compound	space group	system	theory	remark	result
NiCu₃(110)	P4/mmm, No. 123	3.5-Å-thick slab	r2SCAN+SOC	doubtful	D(E) averaged from about 0.2 eV below to about 0.2 eV above EF 0.607 states/eV per atom
ordered Mg₀.₅Zn₀.₂₅Cd₀.₂₅Te₀.₂₅Se₀.₇₅	Cm, No. 8	-	PBEsol	-	heat of formation -0.8 eV/atom
Zr₂NiZn₃	P6₃/mmc, No. 194	-	PET-OMat-S (machine-learned potential)	-	second-order elastic constant C44 64.13 GPa; Voigt-Reuss-Hill Poisson ratio ν_VRH 0.296; longitudinal sound speed in the polycrystalline material 4.914 km/s; transverse wave speed cT in a polycrystalline solid 2.644 km/s; Debye temperature derived from elastic moduli 348.7 K
Ga₂Al₂NP₃	P1, No. 1	neutral vacant Ga site (Va_Ga) (next to 1 N), calculated in a cell of 32 atoms	HSE06	-	calculated maximum bandgap in the neighbourhood of the Fermi energy 0.429 eV; calculated HOMO-LUMO gap 0.000 eV
Ba₂Pt₈As	Cm, No. 8	neutral vacant Pt site (Va_Pt) (next to 1 As and 7 Pt), calculated in a cell of 33 atoms	HSE03	-	D(E) averaged from about 0.4 eV below to about 0.4 eV above EF 0.424 states/eV per atom
MgZn₅S₃Se₃	Cm, No. 8	-	LDA	-	calculated maximum bandgap in the neighbourhood of the Fermi energy 1.436 eV; calculated HOMO-LUMO gap 1.436 eV
TaSn2	I4/mcm	(101) surface, 10.8 Å film	r²SCAN	-	WF 4.4 eV
ordered Cd₀.₄Hg₀.₄Zn₀.₂Se	I4̄m2, No. 119	-	SG4	-	heat of formation -0.4 eV/atom
A15 Ta₃Au	-	Cr dopant on an Au site (Cr_Au), substitution level 1/8	rMS-RPBEl	-	D(E) averaged from about 0.4 eV below to about 0.4 eV above EF 0.995 states/eV per atom
Al₂B₂P₃Sb(112̄0)	R3m, No. 160	5.5-Å-thick slab	PBEsol	-	specific surface energy 1.0 J m-2
CaMg₅Pt₆	Cmmm, No. 65	Pb dopant on a Mg site (Pb_Mg) (site 2 of 3), substitution level 1/15	PET-MAD-S 1.6 (machine-learned potential)	-	substitution energy E_sub 1.5 eV
Zr₂O	-	film, in (010) orientation,, about 8 Å thick, with titanium in place of the outermost zirconium	HISS	-	calculated VBM–CBM gap 0.0 eV